DFT results

[GGA-PBEsol] Ga8Se (I4/mmm), wavelength: 555, thickness: 200: lowest plasma energy E_p over electric-field directions = 7.53 eV, second-largest principal plasma energy ħω_p as a fraction of the largest = 0.93, reflectance R at λ = 555 nm = 89 %, localized surface plasmon resonance quality factor −ε_1/ε_2 at 555 nm = 2.35, L* = 95.4, CIELAB a* = 0.00
[r²SCAN] L21 Co2FeSi: lowest plasma energy E_p over electric-field directions = 6.31 eV, second-largest principal plasma energy ħω_p as a fraction of the largest = 1, solar absorptance α_s (flat surface) = 42 %, daylight transmittance at a film thickness of 10 nm = 12 %, localized surface plasmon resonance quality factor −ε_1/ε_2 at 633 nm = 0.00, reflectance R at λ = 633 nm = 51 %
[r²SCAN] Ho3SnN (Pm-3m): lowest plasma energy E_p over electric-field directions = 4.39 eV, second-largest principal plasma energy ħω_p as a fraction of the largest = 1, solar absorptance α_s (flat surface) = 50 %, daylight transmittance at a film thickness of 10 nm = 46 %, localized surface plasmon resonance quality factor −ε_1/ε_2 at 633 nm = 0.05, reflectance R at λ = 633 nm = 45 %
[r²SCAN] Heusler Co2FeGe: lowest plasma energy E_p over electric-field directions = 5.92 eV, second-largest principal plasma energy ħω_p as a fraction of the largest = 1, solar absorptance α_s (flat surface) = 42 %, daylight transmittance at a film thickness of 10 nm = 13 %, localized surface plasmon resonance quality factor −ε_1/ε_2 at 633 nm = 0.00, reflectance R at λ = 633 nm = 57 %